Formula; Space group; Method; Result
triclinic Cu7Au4Ge; P-1, triclinic; r2SCAN; D(EF) 0.31 per eV per atom
rhombohedral Mg3CuZn8; R3m, rhombohedral; r2SCAN; "volume-normalized absorption cross section of a small nanosphere in water (400–700 nm) 6.9 μm²/μm³; volume-normalized absorption cross section of a small nanosphere in water (700–1350 nm) 2.7 μm²/μm³"
monoclinic CoRh3As4; Pm, monoclinic; HSE06; calculated band gap 0.00 eV
monoclinic C10H4O9Sr2; C2/c, monoclinic; r2SCAN+rVV10; "per-atom electron population of the occupied H(1s) states 0.5; band center ε_1s − E_VBM of occupied H states -5.89 eV; per-atom electron population of the occupied C(2p) states 2.4; band center ε_2p − E_VBM of occupied C states -4.88 eV; per-atom electron population of the occupied O(2p) states 4.8; band center ε_2p − E_VBM of occupied O states -2.96 eV"
tetragonal ZnMn(SeO4)2; I-4m2, tetragonal; r2SCAN+U; "per-atom electron population of the occupied Zn(3d) states 10; band center ε_3d − E_VBM of occupied Zn states -4.89 eV; per-atom electron population of the occupied Mn(3d) states 5.1; band center ε_3d − E_VBM of occupied Mn states -1.41 eV; per-atom electron population of the occupied Se(4p) states 1.4; band center ε_4p − E_VBM of occupied Se states -6.20 eV"
monoclinic Ca5MgTe6; C2/m, monoclinic; r2SCAN+rVV10; "closest Mg–Te contact distance 3.04 Å; closest Ca–Te contact distance 3.14 Å"
cubic ScCoPtSn; F-43m, cubic; r2SCAN; net magnetic moment μ 0.48 μB per atom
monoclinic Na3Ho2ScTe6; C2/m, monoclinic; r2SCAN+rVV10; "closest Sc–Te contact distance 2.96 Å; closest Ho–Te contact distance 3.05 Å; closest Na–Te contact distance 3.17 Å"